DFT results

Within GGA-PBEsol, monoclinic ordered ZnGe0.5Si0.5N2 (P21) (-1.5% biaxial strain parallel to (001)) is found to have a longest Ge bond length in the first coordination shell of 1.853 Å and a (001) out-of-plane strain of 1.139 %.
monoclinic Ni5Ge3 (C2/c) (-3% biaxial strain parallel to (100)) was studied in GGA-PBEsol, where its longest Ge bond length in the first coordination shell equals 2.598 Å and its (100) out-of-plane strain equals 3.209 %.